Calculated properties

At the r2SCAN+rVV10 level, the band of the free N-H stretch of weakly hydrogen-bonded NH2 bonded to Hf and Si (one mode per cell) at the reacting site after the step N-H* + HfCl4 → N-HfCl3* + HCl on α-cristobalite SiO2(101) with 4.9 NH2 per nm² (1.6 nm² cell) (remark: such values missed their lab check in r2SCAN+rVV10; one of several forms of this termination; the product may have lower forms) shows a harmonic frequency of 3520 cm-1 and a harmonic frequency ω of the deuterated analog (D for H) of 2584 cm-1.